| crystal | symmetry | method | remark | energy of mixing from VO2 and NbO2 in the Cmcm structure [meV/atom] |
|---|---|---|---|---|
| NbO8V3 | C2/m | r2SCAN-L | doubtful: it includes the strain energy of another functional's geometry | -22.86 |